formula  space group  case  functional  remark  substitution energy E_sub [eV]
SrPdP  P63/mmc  S substituting for P, 1 in 8  PET-MAD-S 1.6 (machine-learned potential)  -  -0.86
Ir3Co  P-6m2  Ni_Co defect, 1 out of 9  DFT (r2SCAN)  -  0.18
BaSrSn2Se4  P2/m  P_Se defect (next to 1 Ba, 3 Sn and 2 Sr), 1 out of 16  SevenNet-0 (machine-learned potential)  -  1.08
MnCo2Al  Fm-3m  As substituting for Al, 1 in 8  MACE-MPA-0 (machine-learned potential)  -  0.64
Cd2In3AlO8  R-3m  Ge_In defect, 1 out of 6  vdW-DF2  doubtful: it includes the strain energy of another functional's geometry  0.74
ordered ScTe0.5Se0.5  R3m  S_Te defect, 1 out of 7  hybrid DFT (HSE06)  -  -0.78
ilmenite CdSnO3  R-3  Ta_Cd defect, 1 out of 8  hybrid DFT (HSE06)  doubtful: it includes the strain energy of another functional's geometry  -0.90
Cd3HgS2Se2  R3m  In substituting for Hg, 1 in 4  r²SCAN+D4  doubtful  -0.56
Pd13Al9  P-3m1  Zn substituting for Al (site 1 of 3), 1 in 18  DFT (r2SCAN)  doubtful  0.67
MoVSe4  Pmma  Cl_Se defect (next to 1 Mo and 2 V), 1 out of 16  DFT (r2SCAN)  doubtful: it includes the strain energy of another functional's geometry  -0.81
NiSnO3  R3c  Cu_Ni defect, 1 out of 8  mBEEF  doubtful: it includes the strain energy of another functional's geometry  1.62
La2PoH4  R-3m  Bi_Po defect, 1 out of 4  r²SCAN+D4  doubtful: it includes the strain energy of another functional's geometry  1.82
Hg4Zn2Se3Te3  P3m1  Ga_Zn defect (next to 4 Se), 1 out of 6  OFR2  doubtful: it includes the strain energy of another functional's geometry  0.77
6H-BaFeO3  -  Rh_Fe defect (site 1 of 2), 1 out of 6  DFT (r2SCAN)  -  2.29
MgCuSnS4  Imma  Bi substituting for Mg, 1 in 4  mBEEF  doubtful: it includes the strain energy of another functional's geometry  1.56
rhombohedral LaAlO3  R-3c  Ag substituting for Al, 1 in 8  r²SCAN+D3(BJ)-ATM  -  10.37
ScRu2CoGa4  R-3m  Fe_Co defect, 1 out of 4  DFT (r2SCAN)  -  0.79
epsilon-In2S3  -  Ir_In defect, 1 out of 12  BLYP  doubtful: it includes the strain energy of another functional's geometry  0.75
cubic TiC  -  Re_Ti defect, 1 out of 16  PET-MAD-S 1.6 (machine-learned potential)  -  2.10
Pt3Ni5  C2/m  Au_Ni defect (next to 9 Ni and 3 Pt), 1 out of 15  DFT (LDA)  doubtful: it includes the strain energy of another functional's geometry  0.43
rhombohedral BaBiO3  -  Ge_Bi defect (site 2 of 2), 1 out of 6  PET-MAD-S 1.6 (machine-learned potential)  -  -1.38
1T-NbS2  P-3m1  Ge substituting for Nb, 1 in 9  optB88-vdW  doubtful: it includes the strain energy of another functional's geometry  2.64
NbPt12Al3  P4/mmm  In_Al defect (site 2 of 2), 1 out of 6  PET-OMAD-S (machine-learned potential)  -  1.36
YbHg  Pm-3m  Ti_Yb defect, 1 out of 16  DFT-PBEsol  doubtful  1.71
NbTe3  -  Ta_Nb defect in a sheet, 1 out of 8  MS-B86bl  doubtful: it includes the strain energy of another functional's geometry  0.39
HfV3In2C2  P3m1  Ti_V defect (site 3 of 3), 1 out of 12  optB88-vdW  doubtful: it includes the strain energy of another functional's geometry  -0.86
Fr2NaFeCl6  Fm-3m  Ti_Fe defect, 1 out of 4  DFT-PBEsol  -  -4.35
Hf2Nb3C5  C2/m  Zr_Nb defect (site 2 of 2), 1 out of 9  MACE-MPA-0 (machine-learned potential)  -  -0.68
anticotunnite Li2O  -  Si_Li defect (4-fold site), 1 out of 32  hybrid DFT (HSE06)  -  3.99
HfZr2TaSe8  C2/m  P_Se defect (site 4 of 4), 1 out of 16  r²SCAN+D3(BJ)  -  1.86
Rb2PdI6  Fm-3m  Cs_Rb defect, 1 out of 8  DFT (LDA)  -  -0.35
LaPd6In  P4/mmm  Sn_In defect, 1 out of 4  PET-OMat-S (machine-learned potential)  -  -0.26